Computed values

Compound, System, Theory, Length of the Ru–C bond that is cleaved in the reaction [Å], Mayer bond order (MBO) of the Ru–C bond cleaved during the reaction, Length of the Al–C bond that is cleaved in the reaction [Å], Mayer bond order (MBO) of the Al–C bond cleaved during the reaction, Ru–C distance (bond formed in the reaction) [Å], Ru–C Mayer BO (bond made in the reaction)
intermediate of the gas-phase ligand exchange Ru(CH3)Cp(CO)2 + Al(CH3)3 → Ru(CH3)2(CO)2 + Al(CH3)2Cp, "singlet, with both the old and the new bonds", ωB97X-D3(BJ), 2.53, 0.56, 2.05, 0.70, 2.33, 0.41